Calculated properties

Compound & System & Theory & Remark & Result \\
\hline
amorphous 4:2:3 indium-gallium-zinc oxide & Zn atom (bonded to 4 O at 1.95 to 2.02 Å), no defects, quench #5 & r2SCAN with semicore states & such values missed their lab check; a learned potential made the glass & quadrupole coupling C_Q of ⁶⁷Zn 20.2 MHz \\
free-standing fluorite-type CeO$_{2}$ (Fm-3m) nanosheet with (110) faces and 8 cation layers & 1 O replaced by 2 F apiece on each surface per 42 Å² cell & one-shot HSE06 on r2SCAN+rVV10 orbitals and geometries & not checked against measurements & surface energy (mean of both faces, relative to the crystal and free HF and H2O at 0 K) 0.27 J/m²; energy relative to the bulk cubic (fluorite, Fm-3m) phase and free HF and H2O at 0 K 88.3 meV per cation; energy change from the bare film (per O replaced by 2 F, taking up HF and giving off H2O, negative if favorable) -2.315 eV; change in ionisation energy from the bare film (from the bulk band edge, mean of both faces) 2.33 eV \\